Computed values

| formula | space group | theory | ΔH$_{f}$ [eV atom⁻¹] |
|---|---|---|---|
| YCu4As2 | P42/mnm | DFT-r2SCAN | -0.48 |